r2SCAN predicts that Co<sub>5</sub>In in Cmmm, No. 65 has a 400–700 nm absorption cross section per volume of a sphere in water in the small-particle limit of 20 μm²/μm³ and a 700–1350 nm absorption cross section per volume of a sphere in water in the small-particle limit of 4.4 μm²/μm³.
r2SCAN gives La<sub>2</sub>Ni<sub>3</sub>InSi<sub>4</sub> in P-4m2, No. 115 a 400–700 nm absorption cross section per volume of a sphere in water in the small-particle limit of 14 μm²/μm³ and a 700–1350 nm absorption cross section per volume of a sphere in water in the small-particle limit of 6.6 μm²/μm³.
r2SCAN predicts that Ba<sub>2</sub>SrCaAu in P4/mmm, No. 123 has a 400–700 nm absorption cross section per volume of a sphere in water in the small-particle limit of 59 μm²/μm³ and a 700–1350 nm absorption cross section per volume of a sphere in water in the small-particle limit of 7.1 μm²/μm³.
r2SCAN predicts that ScNb<sub>4</sub>Ru<sub>5</sub> in P4/mmm, No. 123 has a 400–700 nm absorption cross section per volume of a sphere in water in the small-particle limit of 7.6 μm²/μm³ and a 700–1350 nm absorption cross section per volume of a sphere in water in the small-particle limit of 5.0 μm²/μm³.
r2SCAN gives Sc<sub>6</sub>CP<sub>2</sub>S<sub>3</sub> in C2/m, No. 12 a 400–700 nm absorption cross section per volume of a sphere in water in the small-particle limit of 10 μm²/μm³ and a 700–1350 nm absorption cross section per volume of a sphere in water in the small-particle limit of 16 μm²/μm³.
r2SCAN gives TbFe4Al8 in I4/mmm a 400–700 nm absorption cross section per volume of a sphere in water in the small-particle limit of 15 μm²/μm³ and a 700–1350 nm absorption cross section per volume of a sphere in water in the small-particle limit of 5.6 μm²/μm³.
r2SCAN+rVV10 predicts that Ta<sub>2</sub>MoS<sub>6</sub> in C2/m, No. 12 has a 400–700 nm absorption cross section per volume of a sphere in water in the small-particle limit of 13 μm²/μm³ and a 700–1350 nm absorption cross section per volume of a sphere in water in the small-particle limit of 4.8 μm²/μm³.
r2SCAN predicts that La<sub>2</sub>PtGe in P2<sub>1</sub>/m, No. 11 has a 400–700 nm absorption cross section per volume of a sphere in water in the small-particle limit of 18 μm²/μm³ and a 700–1350 nm absorption cross section per volume of a sphere in water in the small-particle limit of 5.7 μm²/μm³.
r2SCAN gives Fe<sub>3</sub>Co in R-3m, No. 166 a 400–700 nm absorption cross section per volume of a sphere in water in the small-particle limit of 14 μm²/μm³ and a 700–1350 nm absorption cross section per volume of a sphere in water in the small-particle limit of 5.8 μm²/μm³.
r2SCAN predicts that MoPd<sub>4</sub> in I4/m, No. 87 has a 400–700 nm absorption cross section per volume of a sphere in water in the small-particle limit of 7.2 μm²/μm³ and a 700–1350 nm absorption cross section per volume of a sphere in water in the small-particle limit of 2.6 μm²/μm³.
r2SCAN predicts that NiIr2Ge3 in R-3c has a 400–700 nm absorption cross section per volume of a sphere in water in the small-particle limit of 18 μm²/μm³ and a 700–1350 nm absorption cross section per volume of a sphere in water in the small-particle limit of 5.8 μm²/μm³.
r2SCAN gives MoCo<sub>2</sub>Zn in P4/mmm, No. 123 a 400–700 nm absorption cross section per volume of a sphere in water in the small-particle limit of 10 μm²/μm³ and a 700–1350 nm absorption cross section per volume of a sphere in water in the small-particle limit of 4.6 μm²/μm³.
r2SCAN predicts that La5Si3C in P63/mcm has a 400–700 nm absorption cross section per volume of a sphere in water in the small-particle limit of 15 μm²/μm³ and a 700–1350 nm absorption cross section per volume of a sphere in water in the small-particle limit of 5.9 μm²/μm³.
r2SCAN gives ThSn<sub>2</sub> in Cmcm, No. 63 a 400–700 nm absorption cross section per volume of a sphere in water in the small-particle limit of 14 μm²/μm³ and a 700–1350 nm absorption cross section per volume of a sphere in water in the small-particle limit of 4.7 μm²/μm³.
r2SCAN gives Zr12TiIn3 in P4/mmm a 400–700 nm absorption cross section per volume of a sphere in water in the small-particle limit of 15 μm²/μm³ and a 700–1350 nm absorption cross section per volume of a sphere in water in the small-particle limit of 4.2 μm²/μm³.
r2SCAN predicts that BaAg<sub>3</sub>Zn in P6<sub>3</sub>/mmc, No. 194 has a 400–700 nm absorption cross section per volume of a sphere in water in the small-particle limit of 26 μm²/μm³ and a 700–1350 nm absorption cross section per volume of a sphere in water in the small-particle limit of 5.9 μm²/μm³.
r2SCAN gives CaYPt<sub>2</sub> in Pmn2<sub>1</sub>, No. 31 a 400–700 nm absorption cross section per volume of a sphere in water in the small-particle limit of 15 μm²/μm³ and a 700–1350 nm absorption cross section per volume of a sphere in water in the small-particle limit of 6.0 μm²/μm³.
r2SCAN predicts that BaPd<sub>2</sub>InGe in P4/nmm, No. 129 has a 400–700 nm absorption cross section per volume of a sphere in water in the small-particle limit of 31 μm²/μm³ and a 700–1350 nm absorption cross section per volume of a sphere in water in the small-particle limit of 5.6 μm²/μm³.
r2SCAN predicts that YScHf<sub>2</sub>N<sub>4</sub> in Imma, No. 74 has a 400–700 nm absorption cross section per volume of a sphere in water in the small-particle limit of 45 μm²/μm³ and a 700–1350 nm absorption cross section per volume of a sphere in water in the small-particle limit of 2.4 μm²/μm³.
r2SCAN+rVV10 predicts that Ba<sub>2</sub>Rh<sub>2</sub>GeSi in P4mm, No. 99 has a 400–700 nm absorption cross section per volume of a sphere in water in the small-particle limit of 20 μm²/μm³ and a 700–1350 nm absorption cross section per volume of a sphere in water in the small-particle limit of 7.2 μm²/μm³.
r2SCAN gives SrNi4C2 in Cmmm a 400–700 nm absorption cross section per volume of a sphere in water in the small-particle limit of 17 μm²/μm³ and a 700–1350 nm absorption cross section per volume of a sphere in water in the small-particle limit of 6.4 μm²/μm³.
r2SCAN predicts that MgZn4In in F-43m has a 400–700 nm absorption cross section per volume of a sphere in water in the small-particle limit of 4.0 μm²/μm³ and a 700–1350 nm absorption cross section per volume of a sphere in water in the small-particle limit of 0.79 μm²/μm³.
r2SCAN gives Cs<sub>2</sub>AgAu in Amm2, No. 38 a 400–700 nm absorption cross section per volume of a sphere in water in the small-particle limit of 23 μm²/μm³ and a 700–1350 nm absorption cross section per volume of a sphere in water in the small-particle limit of 6.5 μm²/μm³.
r2SCAN gives La6InGa in P4/mmm a 400–700 nm absorption cross section per volume of a sphere in water in the small-particle limit of 16 μm²/μm³ and a 700–1350 nm absorption cross section per volume of a sphere in water in the small-particle limit of 3.7 μm²/μm³.
r2SCAN+rVV10 predicts that PdBiSb in P4/nmm, No. 129 has a 400–700 nm absorption cross section per volume of a sphere in water in the small-particle limit of 14 μm²/μm³ and a 700–1350 nm absorption cross section per volume of a sphere in water in the small-particle limit of 3.4 μm²/μm³.
r2SCAN predicts that Y<sub>2</sub>Ga<sub>5</sub>Al in I4/mmm, No. 139 has a 400–700 nm absorption cross section per volume of a sphere in water in the small-particle limit of 9.7 μm²/μm³ and a 700–1350 nm absorption cross section per volume of a sphere in water in the small-particle limit of 3.9 μm²/μm³.
r2SCAN gives Cs<sub>2</sub>Zn<sub>3</sub>ScF<sub>12</sub> in R-3m, No. 166 a 400–700 nm absorption cross section per volume of a sphere in water in the small-particle limit of 3.2 μm²/μm³ and a 700–1350 nm absorption cross section per volume of a sphere in water in the small-particle limit of 6.5 μm²/μm³.
r2SCAN gives CaNiZnSi<sub>2</sub> in I-4m2, No. 119 a 400–700 nm absorption cross section per volume of a sphere in water in the small-particle limit of 13 μm²/μm³ and a 700–1350 nm absorption cross section per volume of a sphere in water in the small-particle limit of 11 μm²/μm³.
r2SCAN+rVV10 gives MgInBi in Pnma, No. 62 a 400–700 nm absorption cross section per volume of a sphere in water in the small-particle limit of 11 μm²/μm³ and a 700–1350 nm absorption cross section per volume of a sphere in water in the small-particle limit of 2.9 μm²/μm³.
r2SCAN predicts that RuRh<sub>8</sub> in I4/mmm, No. 139 has a 400–700 nm absorption cross section per volume of a sphere in water in the small-particle limit of 6.0 μm²/μm³ and a 700–1350 nm absorption cross section per volume of a sphere in water in the small-particle limit of 1.4 μm²/μm³.
r2SCAN gives NiCu5 in Cm a 400–700 nm absorption cross section per volume of a sphere in water in the small-particle limit of 19 μm²/μm³ and a 700–1350 nm absorption cross section per volume of a sphere in water in the small-particle limit of 3.8 μm²/μm³.
r2SCAN gives LuZn2 in Imma a 400–700 nm absorption cross section per volume of a sphere in water in the small-particle limit of 26 μm²/μm³ and a 700–1350 nm absorption cross section per volume of a sphere in water in the small-particle limit of 4.6 μm²/μm³.